Calculated properties

When the Σ35 (513)[11-2] symmetric tilt grain boundary in fluorite NiSi2 is calculated with r2SCAN (remark: a lower structure may exist), the shortest Ni-Ni distance is 2.48 Å, the shortest Ni-Si distance is 2.19 Å and the shortest Si-Si distance is 2.31 Å.